Simulation summary

[r²SCAN] AmCuBa2O6 (I4/mmm): first-neighbor distance r(Cu–O) = 1.94 Å, first-neighbor distance r(Am–O) = 1.99 Å, first-neighbor distance r(Ba–O) = 2.88 Å
[r²SCAN] Sn3NiV12 (Pmmm): distance between nearest vanadium atoms = 2.29 Å, first-neighbor distance r(V–Ni) = 2.61 Å, first-neighbor distance r(V–Sn) = 2.74 Å
[r²SCAN+rVV10] IrTlK2Br6 (R-3): first-neighbor distance r(Ir–Br) = 2.50 Å, first-neighbor distance r(Tl–Br) = 3.16 Å, first-neighbor distance r(K–Br) = 3.30 Å
[r²SCAN] LaHSe (P6_3/mmc): first-neighbor distance r(La–H) = 2.38 Å, first-neighbor distance r(La–Se) = 3.12 Å
[r²SCAN] Zn5Au4Ni (P4/mmm): first-neighbor distance r(Ni–Zn) = 2.51 Å, first-neighbor distance r(Au–Zn) = 2.71 Å
[r²SCAN+rVV10] HoLiNa2Cl6 (R3): first-neighbor distance r(Li–Cl) = 2.52 Å, first-neighbor distance r(Ho–Cl) = 2.60 Å, first-neighbor distance r(Na–Cl) = 2.72 Å
[r²SCAN] Cu6TlO8Cl (Fm-3m): first-neighbor distance r(Cu–O) = 1.90 Å, first-neighbor distance r(Tl–O) = 2.31 Å, first-neighbor distance r(Cu–Cl) = 3.24 Å
[r²SCAN+rVV10] C3H6CdO6 (C2/c): first-neighbor distance r(H–O) = 0.97 Å, first-neighbor distance r(H–C) = 1.09 Å, first-neighbor distance r(C–O) = 1.26 Å, first-neighbor distance r(Cd–O) = 2.24 Å
[r²SCAN+U+rVV10] PdCu2Tl3Br8 (P-3m1): first-neighbor distance r(Cu–Br) = 2.28 Å, first-neighbor distance r(Pd–Br) = 2.58 Å, first-neighbor distance r(Tl–Br) = 3.08 Å
[r²SCAN] Ni4Fe2Ca3 (C2/m): first-neighbor distance r(Fe–Ni) = 2.35 Å, distance between nearest nickel atoms = 2.39 Å, first-neighbor distance r(Ca–Ni) = 2.88 Å
[r²SCAN+rVV10] ZrU2Rb3Se6 (C2/m): first-neighbor distance r(Zr–Se) = 2.79 Å, first-neighbor distance r(U–Se) = 2.93 Å, first-neighbor distance r(Rb–Se) = 3.36 Å
[r²SCAN+U+rVV10] CrPaCl6 (C2/m): first-neighbor distance r(Cr–Cl) = 2.42 Å, first-neighbor distance r(Pa–Cl) = 2.59 Å
[r²SCAN] AlAg2NaF8 (C2/m): first-neighbor distance r(Al–F) = 1.81 Å, first-neighbor distance r(Ag–F) = 2.03 Å, first-neighbor distance r(Na–F) = 2.20 Å
[r²SCAN+U] Am2CoO4 (P-1): first-neighbor distance r(Co–O) = 1.93 Å, first-neighbor distance r(Am–O) = 2.25 Å
[r²SCAN] IrFeSc4 (C2/c): first-neighbor distance r(Sc–Fe) = 2.64 Å, first-neighbor distance r(Sc–Ir) = 2.69 Å
[r²SCAN+rVV10] UCdCa2S6 (R3): first-neighbor distance r(U–S) = 2.54 Å, first-neighbor distance r(Cd–S) = 2.62 Å, first-neighbor distance r(Ca–S) = 2.78 Å
[r²SCAN+rVV10] C9H14Cl2OTi (P2_1): first-neighbor distance r(H–C) = 1.08 Å, distance between nearest carbon atoms = 1.41 Å, first-neighbor distance r(C–O) = 1.43 Å, first-neighbor distance r(Ti–C) = 2.12 Å, first-neighbor distance r(Ti–Cl) = 2.30 Å
[r²SCAN+rVV10] CaI2·8H2O (P-1): first-neighbor distance r(O–H) = 0.97 Å, first-neighbor distance r(Ca–O) = 2.36 Å, first-neighbor distance r(H–I) = 2.48 Å
[r²SCAN] SrLaNi4Si2 (P-6m2): first-neighbor distance r(Ni–Si) = 2.35 Å, first-neighbor distance r(La–Ni) = 2.88 Å, first-neighbor distance r(Sr–Ni) = 3.02 Å
[r²SCAN+rVV10] AcAs (Fm-3m): first-neighbor distance r(Ac–As) = 3.21 Å
[r²SCAN] SrPd2PtAs (P4/nmm): first-neighbor distance r(Pt–As) = 2.37 Å, first-neighbor distance r(Pd–As) = 2.48 Å, first-neighbor distance r(Sr–Pt) = 3.11 Å
[r²SCAN+U+rVV10] MnBaBr4 (I4_1/amd): first-neighbor distance r(Mn–Br) = 2.50 Å, first-neighbor distance r(Ba–Br) = 3.25 Å
[r²SCAN] NiAg3Al6 (Pnnm): first-neighbor distance r(Ni–Al) = 2.43 Å, first-neighbor distance r(Ag–Al) = 2.61 Å
[r²SCAN+U] CsNiInF6 (Imma): first-neighbor distance r(Ni–F) = 1.96 Å, first-neighbor distance r(In–F) = 2.06 Å, first-neighbor distance r(Cs–F) = 3.05 Å